DFT-r2SCAN predicts that Tl2CuAsCl6 [Fm-3m, cubic] has a mean electron effective mass of 0.38 m_e.
DFT-r2SCAN gives Co8RuSe8 [Fm-3m, cubic] a states at the Fermi level per eV per atom of its element (Co 3d) of 0.61, a states at the Fermi level per eV per atom of its element (Ru 4d) of 0.12 and a states at the Fermi level per eV per atom of its element (Se 4p) of 0.16.
r2SCAN+rVV10 gives C24H26Cl2N4O12 [P2/c, monoclinic] an electrons per atom (filled shells, C 2p) of 2.5, a band centre from the valence band top (filled shells, C 2p) of -5.14 eV, an electrons per atom (filled shells, H 1s) of 0.5, a band centre from the valence band top (filled shells, H 1s) of -6.36 eV, an electrons per atom (filled shells, O 2p) of 4.8 and a band centre from the valence band top (filled shells, O 2p) of -3.11 eV.
DFT-r2SCAN predicts that Sc12Co5Bi [Immm, orthorhombic] has a largest spin moment within a sphere of 1.37 μB.
DFT-r2SCAN gives Fe2NiPt9 [P4/mmm] a net magnetic moment of 0.90 μB/atom.
DFT-r2SCAN predicts that CaPd3Zn2 [P6/mmm, hexagonal] has a states at the Fermi level per eV per atom of its element (Ca 3d) of 0.24, a states at the Fermi level per eV per atom of its element (Pd 4d) of 0.13 and a states at the Fermi level per eV per atom of its element (Zn 3d) of 0.008.
r2SCAN+U gives CrMoO4 [C2/c, monoclinic] a calculated least direct gap of 1.13 eV.
r2SCAN+rVV10 gives VN3S2Cl2 [P-1, triclinic] an electrons per atom (filled shells, Cl 3p) of 5.4 and a band centre from the valence band top (filled shells, Cl 3p) of -2.75 eV.